Relaxed structures from a DFT study of the reaction AlH3(N(CH3)3)* → AlH2(N(CH3)3)* + H* on Al-terminated Al3Ta(110) precovered with 7.2 Cl per nm²

They can include metastable forms and reference structures, such as a clean host or a free molecule. Learned potentials proposed many of the starting structures, and made any amorphous part.

A slab (Al66Cl10Ta18), relaxed in rev-vdW-DF2 with the first 48 atoms held:
94
Lattice="10.8783 0 0 -2.7196 12.8247 0 0 0 27.5" pbc="T T F"
Al 1.36 2.138 6
Al 4.079 2.138 6
Al 6.799 2.138 6
Al 9.518 2.138 6
Al -1.36 6.412 6
Al 1.36 6.412 6
Al 4.079 6.412 6
Al 6.799 6.412 6
Al -1.36 10.687 6
Al 1.36 10.687 6
Al 4.079 10.687 6
Al 6.799 10.687 6
Al 0 0 7.36
Ta 2.72 0 7.36
Al 5.439 0 7.36
Ta 8.159 0 7.36
Ta 0 4.275 7.36
Al 2.72 4.275 7.36
Ta 5.439 4.275 7.36
Al 8.159 4.275 7.36
Al 0 8.55 7.36
Ta 2.72 8.55 7.36
Al 5.439 8.55 7.36
Ta 8.159 8.55 7.36
Al 1.36 2.138 8.72
Al 4.079 2.138 8.72
Al 6.799 2.138 8.72
Al 9.518 2.138 8.72
Al -1.36 6.412 8.72
Al 1.36 6.412 8.72
Al 4.079 6.412 8.72
Al 6.799 6.412 8.72
Al -1.36 10.687 8.72
Al 1.36 10.687 8.72
Al 4.079 10.687 8.72
Al 6.799 10.687 8.72
Ta 0 0 10.079
Al 2.72 0 10.079
Ta 5.439 0 10.079
Al 8.159 0 10.079
Al 0 4.275 10.079
Ta 2.72 4.275 10.079
Al 5.439 4.275 10.079
Ta 8.159 4.275 10.079
Ta 0 8.55 10.079
Al 2.72 8.55 10.079
Ta 5.439 8.55 10.079
Al 8.159 8.55 10.079
Al 4.073 2.122 11.411
Al 6.801 2.148 11.438
Al 9.52 2.151 11.398
Al 4.069 6.394 11.424
Al 6.805 6.388 11.427
Al -1.371 10.683 11.412
Al 1.376 10.686 11.416
Al 1.359 2.128 11.462
Al 1.35 6.4 11.454
Al 9.519 6.394 11.462
Al 4.085 10.722 11.577
Al 6.793 10.715 11.57
Ta 8.168 0.108 12.7
Ta 5.426 4.246 12.714
Ta 0.001 12.8 12.743
Ta 0.001 4.27 12.763
Ta 2.728 8.521 12.751
Ta 8.15 8.516 12.753
Al 2.699 4.271 12.945
Al 5.439 8.507 12.856
Al -2.713 12.802 12.918
Al 5.443 0.013 12.972
Al 8.164 4.236 12.977
Al 0 8.51 12.962
Al 9.514 2.106 14.095
Al 4.11 2.171 14.107
Al 4.112 6.345 14.117
Al 6.764 6.34 14.122
Al -1.36 10.663 14.089
Al 1.365 10.666 14.085
Al 1.379 2.108 14.299
Al 6.794 2.128 14.254
Al 1.398 6.414 14.275
Al 9.474 6.414 14.278
Al 3.815 9.585 14.939
Al 7.067 9.581 14.935
Cl 5.454 11.474 14.888
Cl -0.244 1.748 16.067
Cl 3.009 2.4 16.091
Cl 7.806 5.898 16.1
Cl 3.085 5.979 16.114
Cl -0.006 7.078 16.054
Cl 2.352 10.726 16.296
Cl 8.542 10.709 16.296
Cl 6.809 2.07 16.427
Cl 5.444 8.796 16.488
